Calculated properties

Within LAK on r²SCAN geometries, a Zn atom (bonded to 5 O; to 4 O without the defect; 3.54 Å from the defect) at an O vacancy (charge +2; the missing O was bonded to 3 In and 1 Ga; nearest metals Ga at 2.1 Å, In at 2.4 Å, In at 2.4 Å, In at 2.6 Å and In at 3.1 Å) in low-density amorphous structure of InGaZnO₄ at 5.53 grams per cubic centimetre (remark: such values missed their lab check; a learned potential made the glass) is found to have a zinc-67 quadrupolar coupling C_Q of -26.7 MHz.